Calculated properties

compound, space group, measured, theory, remark, E_form [eV per atom]
AsBi₇S₄, P3m1, -, SevenNet-0 (machine-learned potential), doubtful: it includes the strain energy of another functional's geometry, -0.11
rock-salt barium oxide, Fm3̄m, "formation enthalpy -553.5 kJ/mol (NaCl type, 298 K)", SevenNet-0 (machine-learned potential), -, -2.56
O₄Pb₃Zn, P4mm, -, LDA, doubtful: it includes the strain energy of another functional's geometry, -1.26
Hg₃SSeTe, P3m1, -, PET-OMat-S+D3(BJ) (machine-learned potential), -, -0.12
Hf₃N₆Ti₂Zr, C2/m, -, PET-OMAD-S (machine-learned potential), -, -1.93
Sn3S2Se, I4/mmm, -, LDA, -, -0.44
CoPd, P6₃/mmc, -, LDA, -, 0.13
C₁₂HgLi, P6/mmm, -, SevenNet-0 (machine-learned potential), -, -0.10
CaO₆SrTi₂, I4̄2m, -, PBE, -, -3.13
CoFe₂Ni₈Pd, P4/mmm, -, MACE-MPA-0 (machine-learned potential), -, -0.03
K2PtSi2, P-3m1, -, WC, -, 0.06
C₂NbTa, Pmma, -, PBE, -, -0.47
monoclinic gallium oxide, -, formation enthalpy -1080 kJ/mol, PBE, doubtful: it includes the strain energy of another functional's geometry, -1.76
Cd₃Se₃SnTe, Pmmm, -, r²SCAN, doubtful: it includes the strain energy of another functional's geometry, -0.50
Co5CuSn6, P-3m1, -, PET-OMat-S (machine-learned potential), -, -0.03
O₈Si₃Sn, C2, -, PBE, doubtful: it includes the strain energy of another functional's geometry, -2.30